DFT results

hexagonal WSe₂ (P6₃/mmc) by r2SCAN+rVV10 -> phonon thermal conductivity κ_ph in the direction where it is highest, from the Boltzmann equation with r2SCAN at 300 K 57.58 W/m·K
Mn3Al2Si4 (I4/mmm) by DFT (r2SCAN) -> theoretical density 5.20 g/cc, energy of cohesion 4.21 eV/atom, Fermi-level density of states 0.141 per eV per atom
monoclinic YScTe₂Se₂ (P2₁/c), temperature: 600, bands: hse06, carriers: electrons, doping: 19 by r2SCAN's bands fitted to HSE06's (with spin-orbit coupling) -> HSE06+SOC band gap of the bands used 0.92 eV
hexagonal CaIr₆Si₄ (P-6m2) by DFT (r2SCAN) -> theoretical density 13.45 g/cc, energy above the lowest-energy combination of other phases 6 meV per atom, energy of cohesion 6.59 eV/atom, Fermi-level density of states 0.28 per eV per atom
tetragonal TlInSe₂, temperature: 600, bands: hse06, carriers: electrons, doping: 19 by r2SCAN's bands fitted to HSE06's (with spin-orbit coupling) -> HSE06+SOC band gap of the bands used 0.89 eV
monoclinic La₃Ti₂Ge₄N₁₁ (Pc) by HSE06, on the structure from r2SCAN -> electronic contribution to the relative permittivity at the HSE06 level 5.64
hexagonal LaNb₃S₆ (P6₃22) by r2SCAN+rVV10 -> ΔE_f -1.67 eV/atom
trigonal AlTi₄N₅ (P3m1) by DFT (r2SCAN) -> magnetic moment 0.00 μB/atom
monoclinic YZr₅N₆ (C2/m) by linear response in r2SCAN -> electron-phonon coupling parameter λ_el-ph 0.72
trigonal Cu₃Se₄ (P-3m1) by r2SCAN+rVV10 -> a-axis plasma frequency 3.44 eV, ħω_p,b 3.44 eV, Drude plasma frequency for E ∥ c 3.68 eV, free-carrier plasma frequency along the direction where it is highest 3.68 eV
tetragonal Ca₂CuNiN₂ (P4₂/mnm), double counting: following, bands: r2scan, kelvin: 600, wavelength: 5000 by r2SCAN+DMFT at 600 K with no U on the anions, paramagnetic, from the conductivity under 0.5 eV -> DMFT plasma energy from the partial conductivity sum rule with a cutoff of 0.5 eV 2.87 eV
CsRbZn2MnTe4 (Ima2) by Meep, on r2SCAN+rVV10 with the gap of HSE06 -> wire-grid PER at 248 nm 49.9 dB, wire-grid polarizer transmittance at 248 nm 41 %